Calculated properties

Calculations on Pt₅Sr (space group P6/mmm) with LAK yield a DOS within ~0.4 eV of E_F of 0.632 states/eV per atom.

Calculations on ZnAg₂Ni₁₀Sb₃ (space group P4mm) (mid pair) with r2SCAN+rVV10 yield a DOS within ~0.4 eV of E_F of 0.621 states/eV per atom and an E_int of the pair (< 0 for attraction) of -1.022 eV.

With sX-LDA, we obtain for Sc₃C₂ (space group P-3m1) a DOS within ~0.4 eV of E_F of 0.339 states/eV per atom.

With HSE06, we obtain for Mo incorporated on the vanadium sublattice in A15 PdV₃ (space group Pm-3n) (x_Mo = 16.7%) a DOS within ~0.4 eV of E_F of 0.738 states/eV per atom.

With LDA, we obtain for Sn₃Ti₂S₆Se₄ (space group C2/m) a DOS within ~0.4 eV of E_F of 0.285 states/eV per atom.

With MS-PBEl, we obtain for Al incorporated on the Pt sublattice (next to 3 Pt and 3 Te) in mitrofanovite Pt₃Te₄ (substituted fraction x = 1/12) a DOS within ~0.4 eV of E_F of 0.368 states/eV per atom.

With PBEsol, we obtain for a neutral Cu interstitial in VSn3S8 (space group R-3m) (24-atom cell) a DOS within ~0.4 eV of E_F of 0.348 states/eV per atom, an electron spin polarization in an energy window around E_F of 62.53 %, a net spin magnetic moment per cell of 2.998 Bohr magnetons and a highest spin moment of any atom of 1.189 Bohr magnetons.

Calculations on Hf incorporated on the vanadium sublattice in VKCs₂Cl₆ (space group Fm-3m) (substituted fraction x = 1/4) with PBEsol (remark: doubtful: the average over energy may be far from the value at the Fermi level itself, and can even change the other way) yield a DOS within ~0.4 eV of E_F of 0.310 states/eV per atom.

With HSE06, we obtain for Ge incorporated on the Sn sublattice in A15 SnTa₃ (substituted fraction x = 1/8) a DOS within ~0.4 eV of E_F of 0.747 states/eV per atom.

With r2SCAN, we obtain for a neutral Ni vacancy defect in NiPt₃Fe₈ (space group Pmmm) (48-site supercell) a DOS within ~0.4 eV of E_F of 0.653 states/eV per atom, an electron spin polarization in an energy window around E_F of -64.61 %, a net spin magnetic moment per cell of 103.2 Bohr magnetons and a highest spin moment of any atom of 3.185 Bohr magnetons.

Calculations on neutral Se on the Rh site (4-fold site) in PdRh₅Se₈ (space group I-4m2) (28-site supercell) with HSE06 yield a DOS within ~0.4 eV of E_F of 0.382 states/eV per atom.

With r2SCAN+D3(BJ), we obtain for Cd incorporated on the In sublattice in AlInZr₂ (space group I-4m2) (x_Cd = 20%) a DOS within ~0.4 eV of E_F of 0.631 states/eV per atom.